Computed values

[HSE06] B1 hafnium(IV) carbide: density of states within about 0.2 eV of the Fermi energy = 0.091 states/eV per atom
[PBEsol] ZnNiGaAl in P4mm: density of states within about 0.2 eV of the Fermi energy = 0.314 states/eV per atom, mean Fermi velocity ⟨vF⟩ = 7.288 10⁵ m/s, elastic constant C11 = 120.6 GPa, elastic constant C12 = 123.4 GPa, elastic constant C13 = 94.79 GPa, elastic constant C33 = 219.4 GPa
[r2SCAN+SOC] Lu4PAsBiSb in P2/m, constrained to the Sc4PAsBiSb lattice: density of states within about 0.2 eV of the Fermi energy = 0.163 states/eV per atom
[PBEsol] TaCo2Ga in Fm-3m, -3.6% biaxial strain in the (001) plane: density of states within about 0.2 eV of the Fermi energy = 0.739 states/eV per atom, mean Fermi velocity ⟨vF⟩ = 2.492 10⁵ m/s, near-EF spin polarization = 27.88 %, maximum spin magnetic moment on a single atom = 0.590 μ_B, E_strained − E_unstrained = 13.75 meV/atom, average in-plane stress (tensile positive) = -1.840 GPa
[HSE06] LiRh2In in Fm-3m: density of states within about 0.2 eV of the Fermi energy = 0.439 states/eV per atom, mean Fermi velocity ⟨vF⟩ = 8.109 10⁵ m/s
[PBEsol] MoPdGa in P-6m2: density of states within about 0.2 eV of the Fermi energy = 1.273 states/eV per atom, mean Fermi velocity ⟨vF⟩ = 2.430 10⁵ m/s, Drude plasma energy ħω_p averaged over directions = 4.672 eV, ωp (basal plane) = 4.497 eV, bare c-axis plasma frequency ωp,c = 5.003 eV, bulk resistivity × MFP, directional mean = 7.852 10⁻¹⁶ Ω m²
[LDA] Ti3Co in P63/mmc: density of states within about 0.2 eV of the Fermi energy = 1.611 states/eV per atom
[r2SCAN-L] TiMo2Ga in P4/mmm: density of states within about 0.2 eV of the Fermi energy = 0.533 states/eV per atom